Task: estimate the HSE06 result for the (C_O + Sr_Zr) complex in monoclinic ZrO2 (remark: C_O–Sr_Zr(+4) is lower with its parts further apart; the host may rearrange around C_O–Sr_Zr(+4); C_O–Sr_Zr(+4) may not be converged).
Answer: metastable (+4/+3) defect level above the top of the valence band 3.26 eV and metastable (+4/+3) defect level below the bottom of the conduction band 1.95 eV

Q: What does HSE06 give for the (S_O + N_i) complex in monoclinic HfO2 (space group P21/c, #14) (remark: S_O–N_i(+6) may not be converged; S_O–N_i can rearrange into a lower defect; a level of S_O–N_i may be missing)?
A: The metastable (+7/+6) defect level above the top of the valence band is 0.29 eV and the metastable (+7/+6) defect level below the bottom of the conduction band is 5.39 eV.

Task: estimate the HSE06 result for F on O's site next to a vacancy of Hf in HfZrO4 (space group Pc) (an ordered alloy) (remark: the host may rearrange around F_O–v_Hf(0); F_O–v_Hf can rearrange into a lower defect).
Answer: metastable (0/−1) defect level above the top of the valence band 1.74 eV and metastable (0/−1) defect level below the bottom of the conduction band 3.84 eV

Task: estimate the HSE06 result for a Cl_O center in alpha-Al2O3 (remark: the host may rearrange around Cl_O(-1)).
Answer: metastable (0/−1) defect level above the top of the valence band 7.27 eV and metastable (0/−1) defect level below the bottom of the conduction band 0.84 eV